| Crystal | Case | Method | Remark | Log10 of the uptake rate on Ru(0001) over that on HfO2 (150 °C) | Log10 of the uptake rate on Ru(0001) over that on HfO2 (250 °C) |
|---|---|---|---|---|---|
| clean Ru(0001) surface versus an a-HfO2 surface with 6.7 OH groups per nm² | initial uptake of HfCl4 after the inhibitor (dimethylamino)trimethylsilane (100 Pa; a layer with a one-molecule gap in each cell wherever it stays), precursor at 10 Pa | transition-state theory on r2SCAN+rVV10 (no better than guessing on published processes) | this method missed its lab check on sticking probabilities; first steps on ideal surfaces, not a film's selectivity; one patch of a glass that a learned potential made; this approach missed its lab check on selectivity; uptake on HfO2 may be too high; uptake on Ru(0001) may be too high | 0.0 | 0.0 |